Computed values

[LDA] orthorhombic TaMoN₂ [Cmc2₁]: mean density of states in a window of roughly ±0.2 eV centred on EF = 0.429 states/eV per atom